[HSE06 (partly with r²SCAN force constants) + T-matrix and Boltzmann transport] α-GaN, substitutional Mn impurity at the Ga site, q = -1, S = 5/2, n_def = 1×10²⁰ cm⁻³, without phonon–carrier scattering, orientational average (remark: the same calculation in r2SCAN missed its lab check on dopants that give free carriers; the defect's scattering is probably a little low; leaves out scattering by the defect's spin or reorientation): lattice thermal conductivity at 300 K (with only the defect's force-constant change) = 164 W/(m K)